DFT results

Calculations on the (11-1) surface of Hg2P3Cl (C2/c) (ending in Hg over Cl) with DFT-r2SCAN yield a surface formation energy of 0.57 J/m^2. With DFT-r2SCAN, we obtain for NiPt4 (I4/m) an enthalpy of formation of -0.05 eV per atom. With DFT-r2SCAN, we obtain for the (101) surface of Sc2Mg2CuAgAu2 (P-4m2) (ending in half a plane of CuAg over 2 Sc) an E_vac − E_F of 3.42 eV. With DFT-r2SCAN, we obtain for a lithium–sulfur defect pair (Li_{Ga}–S_{O}) in β-Ga2O3 a binding energy E_b ((Li_{Ga}–S_{O})⁺² formed from Li_{Ga}⁰ + S_{O}⁺², energy released on pairing) of 3.82 eV, a binding energy E_b ((Li_{Ga}–S_{O})⁰ formed from Li_{Ga}⁻² + S_{O}⁺², energy released on pairing) of 2.31 eV and a binding energy E_b ((Li_{Ga}–S_{O})⁻² formed from Li_{Ga}⁻² + S_{O}⁰, energy released on pairing) of 0.32 eV.